Calculated properties

As1 Au2 Ba2 Sn1 (P-6m2), neutral vacant barium site, 24-atom simulation cell by r²SCAN -> mean outward displacement of first-shell atoms from the defect site 0.023 Å, largest displacement of a host atom 0.187 Å
Al1 Ni1 (P-3m1), gallium substituting for aluminum (next to 9 Al and 3 Ni), substituted fraction x = 1/27 by MACE-MPA-0 (machine-learned potential) -> substitutional energy 0.37 eV
KSmS2 (R-3m), (11-20) surface, 4.1 Å film by GGA-PBEsol -> net magnetic moment μ 1.25 Bohr magnetons per atom
Al5 N6 Sc1 (P31m), neutral vacant aluminum site (site 1 of 2), 36-atom simulation cell by GGA-PBEsol -> total spin magnetic moment of the cell 3 μB, largest on-site spin moment 0.529 μB
Al4 Mo1 (110) surface (I4/m), d_slab = 9.3 Å by TM (remark: doubtful: it includes the strain energy of another functional's geometry) -> surface energy 2.00 J/m²
Pd1 Pt7 (Fm-3m) by r²SCAN -> density of states within about 0.4 eV of the Fermi energy 1.502 states/eV per atom
Ag1 Al2 Ti1 (I-4m2), neutral vacant aluminum site (site 2 of 2), 36-atom simulation cell by GGA-PBEsol -> density of states within about 0.4 eV of the Fermi energy 0.807 states/eV per atom
Ru1 Sc6 Se2 (P-62m) by r²SCAN -> formation enthalpy -0.94 eV atom⁻¹
Se10 Sn3 Ta2 (P-1), neutral vacant selenium site (site 2 of 5), supercell size: 30 atoms, reference: pure elements by r2SCAN+D3(BJ) -> formation energy 2.13 eV
Ba2 La1 O6 Ru1 (R-3), lutetium substituting for barium, substituted fraction x = 1/6 by GGA-PBEsol (remark: not the ground state) -> total spin magnetic moment of the cell 8 μB, largest on-site spin moment 1.523 μB
Au1 C2 Cu1 V4 (P-6m2), zinc substituting for copper, substituted fraction x = 1/4 by r2SCAN+rVV10 -> substitutional energy -0.62 eV
HfPd5Cu2 (C2/m), neutral Hf vacancy, 32-atom cell, from the pure elements by GGA-PBEsol -> formation energy 5.34 eV